Calculated properties

FeCo2ZnC (C2/m) by r2SCAN -> ΔH_f 0.10 eV atom⁻¹
CaPtAgGa2 (P4/nmm) by r2SCAN -> ω_p 5.40 eV, Fermi velocity v_F (rms) 6.78 ×10⁵ m/s, ρ_0 × λ 11.9 ×10⁻¹⁶ Ω m², minimum plasma energy ħω_p 4.25 eV, ω_p,max 5.90 eV, product of resistivity and electron mean free path along the most favourable axis 9.91 ×10⁻¹⁶ Ω m²
CdMn2Cl6 (C2/m) by r2SCAN+U+rVV10 -> ΔH_f -1.54 eV atom⁻¹
Y3Co2Pd (P4/mmm) by r2SCAN -> average QTAIM atomic volume of Y 15.7 Å^3, average QTAIM atomic volume of Co 23.6 Å^3, average QTAIM atomic volume of Pd 26.4 Å^3
Pt2PdSn (P4/mmm) by r2SCAN -> mean atomic volume 16.2 Å³/atom
HfZn2Ge2 (Cmcm) by r2SCAN -> Bader partial charge averaged over Hf sites 1.52 e, Bader partial charge averaged over Zn sites 0.03 e, Bader partial charge averaged over Ge sites -0.79 e
RaCrS2 (P4/nmm) by r2SCAN+rVV10 -> size of the spin moment per chromium atom with spin-orbit interaction included 3.33 μB
Ru4CuGa5 (P4/mmm) by r2SCAN (remark: metallic, and in good metals electrons carry most of the heat) -> B/G 2.28, v_l 5.58 km s⁻¹, speed of sound (transverse waves) 2.93 km s⁻¹, average sound velocity 3.28 km s⁻¹, Debye temperature 411 K, κ_min 1.1 W m⁻¹ K⁻¹
AgCu2AlSe4 (I-42m) by r2SCAN -> modulus of rigidity 11.2 GPa, Young's modulus 31.7 GPa, Poisson coefficient 0.42, density 5.37 g cm⁻³, bulk modulus −V(∂P/∂V) 67.0 GPa, universal anisotropy index (5G_V/G_R + K_V/K_R − 6) 3.4
WFe2Ni6 (C2/m) by r2SCAN -> net magnetization 0.80 μB/atom
BaMo(PO4)2 (C2/m) by HSE06 -> calculated energy gap 1.92 eV
MnP4O12 (Pbcn) by r2SCAN+U -> opposite-spin valence band edge below the VBM 0.04 eV, energy of the other spin channel's band edge above the conduction band minimum 0.94 eV
La2CoP (Amm2) by r2SCAN -> ΔH_f -0.79 eV atom⁻¹
Hf5NbN6 (C2/m) by r2SCAN -> volume-specific absorption cross-section σ_abs/V of a small sphere in H₂O (400–700 nm) 32 μm²/μm³, volume-specific absorption cross-section σ_abs/V of a small sphere in H₂O (700–1350 nm) 1.7 μm²/μm³
BiMnF5 (C2/c) by r2SCAN+U -> Bi-site V_zz -26.4 ×10²¹ V/m², η_Q(Bi) 0.96, magnitude of the Bi quadrupole coupling constant 269 MHz, highest ν_NQR(Bi) 41.4 MHz, Mn-site V_zz 3.47 ×10²¹ V/m², η_Q(Mn) 0.58
LaAg2MnCl8 (P-1) by r2SCAN+U+rVV10 shifted to the HSE06 gap -> zero-frequency electronic refractive index 2.05, high-frequency dielectric constant ε_∞ 4.19, refractive index at a wavelength of 589 nm 1.75, optical anisotropy Δn in the long-wavelength limit 0.337, birefringence (λ = 589 nm) 0.663, direct absorption onset at α = 1 μm⁻¹ 1.59 eV
YAcWO6 (P312) by r2SCAN -> conduction-band density-of-states effective mass 2.7 mₑ, effective density of states in the conduction band at 300 K 1.1e+20 cm⁻³, energy offset of the second conduction band from the first 0.25 eV, hole mass 1.5 mₑ, hole density-of-states effective mass 1.4 mₑ, effective density of states at the valence band edge at 300 K 4.2e+19 cm⁻³
Ba3ScUS6 (R-3c) by r2SCAN+rVV10 -> local magnetic moment on Sc 0.09 μB, local magnetic moment on U 2.47 μB
CsHfHTe2 (P21/m) by r2SCAN+rVV10 -> distance between the nearest hafnium and hydrogen atoms 1.86 Å, distance between the nearest cesium and hydrogen atoms 2.83 Å, distance between the nearest hafnium and tellurium atoms 2.84 Å
YGeSe (P4/nmm) by r2SCAN -> Bader partial charge averaged over Y sites 1.85 e, Bader partial charge averaged over Ge sites -0.55 e, Bader partial charge averaged over Se sites -1.29 e
IrNb3Te6 (P6322) by r2SCAN -> average QTAIM atomic volume of Ir 19.8 Å^3, average QTAIM atomic volume of Nb 16.4 Å^3, average QTAIM atomic volume of Te 28.9 Å^3
FeCr2V3(PO4)6 (P1) by r2SCAN+U -> calculated direct band gap 1.00 eV
CrRhPd6 (P4/mmm) by r2SCAN -> distance between the nearest chromium and palladium atoms 2.75 Å, shortest Pd–Pd distance 2.75 Å, distance between the nearest rhodium and palladium atoms 2.75 Å
SrCoIn4 (Cmcm) by r2SCAN -> distance between the nearest cobalt and indium atoms 2.60 Å, shortest In–In distance 2.94 Å, distance between the nearest strontium and indium atoms 3.38 Å
Sr3MgV2O9 (P-3m1) by r2SCAN -> effective mass of electrons 1.30 mₑ
KHg2Cl5 (Cmcm) by r2SCAN+rVV10 -> average QTAIM atomic volume of K 21.4 Å^3, average QTAIM atomic volume of Hg 22.3 Å^3, average QTAIM atomic volume of Cl 31.9 Å^3
GdGa (Cmcm) by r2SCAN -> volume-specific absorption cross-section σ_abs/V of a small sphere in H₂O (400–700 nm) 17 μm²/μm³, volume-specific absorption cross-section σ_abs/V of a small sphere in H₂O (700–1350 nm) 6.9 μm²/μm³
Tl2Np2O7 (C2/m), 237Np Mössbauer spectroscopy by r2SCAN -> Np isomer shift relative to NpAl2 -52 mm/s
Cs2SBr6 (Fm-3m) by r2SCAN+rVV10 -> calculated energy gap 1.63 eV
Y6NiAl2 (P-62m) by r2SCAN (remark: metallic, and in good metals electrons carry most of the heat) -> B/G 1.86, v_l 4.67 km s⁻¹, speed of sound (transverse waves) 2.61 km s⁻¹, average sound velocity 2.91 km s⁻¹, Debye temperature 290 K, κ_min 0.62 W m⁻¹ K⁻¹
Nb2Mn4Ga3C3 (C2/c) by r2SCAN -> Nb-site V_zz -0.85 ×10²¹ V/m², η_Q(Nb) 0.88, magnitude of the Nb quadrupole coupling constant 6.61 MHz, highest ν_NQR(Nb) 1.03 MHz
NdRh2P2 (P4/nmm) by r2SCAN -> Nd 5d partial density of states at the Fermi level per eV per Nd atom 0.53, Rh 4d partial density of states at the Fermi level per eV per Rh atom 0.53, P 3p partial density of states at the Fermi level per eV per P atom 0.25